Calculations on Sc3Cu2Zn7 (R-3m) with r2SCAN meta-GGA yield a spectral width of the hyperbolic regime of 0.00 eV and a mean interband ε″ (800–2500 nm) of 35. With r2SCAN meta-GGA, we obtain for BaCa2Ag2 (I4/mmm) a spectral width of the hyperbolic regime of 0.00 eV and a mean interband ε″ (800–2500 nm) of 36.